{"formula": "TeO3(11-20)/Rb2TeCl6(110) stack", "xc": "r2SCAN+rVV10 with HSE06 band edges", "valence offset (film less substrate) [eV]": -1.67, "conduction offset (film less substrate) [eV]": -1.60}
{"formula": "F-43m GaN(110) on F-43m YNiSb(110)", "xc": "r2SCAN+rVV10 with HSE06 band edges", "valence offset (film less substrate) [eV]": -1.99, "conduction offset (film less substrate) [eV]": 0.62}